First-principles data

Compound	Functional	Trap depth of the first electron [eV]	E_relax for the first trapped electron [eV]	E_binding [eV]
fourfold-coordinated vacancy in HfO2 at Δμ(O) = −1 eV	VASP (PBEsol, Makov-Payne)	1.83	1.11	0.000